First-principles data

RbTl2Cr3O12 (C2/m)
functional: DFT-r2SCAN
volume: 17.1 Å³/atom

Cs3ScI6 (Fm-3m)
functional: DFT-HSE06
theoretical least direct gap: 3.68 eV

LiPdH2 (P4/mmm)
functional: DFT-PBEsol
phonon-limited resistivity at 300 K: 8.6 μΩ cm

Ba3HfSb2O9 (Cm), no spin
functional: DFT-r2SCAN
theoretical least direct gap: 2.61 eV

Cs2Au2Cd (Immm)
functional: DFT-r2SCAN
energy of formation: -0.24 eV/atom

PaIrGa2 (Cmcm)
functional: PBEsol, from the Fermi surface
mean plasma frequency: 1.60 eV

RbNaO (P4/nmm)
functional: DFT-r2SCAN
density: 3.88 g/cm³
energy above competing phases: -6 meV/atom
cohesive energy: 2.77 eV/atom

Ti2CF2 (R-3m)
functional: r2SCAN+rVV10
density: 4.38 g/cm³
energy above competing phases: 116 meV/atom
cohesive energy: 6.19 eV/atom
states at Fermi level: 0.19 per eV per atom

zinc-blende GeSi
functional: PBEsol, at 300 K with vibrations
volume at 300 K with vibrations by PBEsol: 21.39 Å³ per atom

TiTc2Si (Fm-3m)
functional: DFT-r2SCAN
volume: 13.7 Å³/atom

Zr2Ga (I4/mcm)
functional: linear response in r2SCAN
electron-phonon coupling λ: 0.56

InGaAl3As5 (P1)
functional: DFT-HSE06
theoretical band gap: 2.11 eV

YScB4C4 (P4/m)
functional: DFT-r2SCAN
net moment: 0.00 μB/atom

Th3Be2Si3H (P-62m)
functional: DFT-PBEsol
logarithmic mean energy of the phonons that couple: 22.6 meV
product of λ and the phonons' mean square energy: 310 meV²

RbK3S3Cl2 (Pmn2_1)
functional: DD-r2SCANH with spin-orbit coupling
excess of the least direct gap over the band gap by DD-r2SCANH: 0.08 eV

CsRbPb2F6 (Pmc2_1)
functional: DFT-HSE06
theoretical band gap: 4.83 eV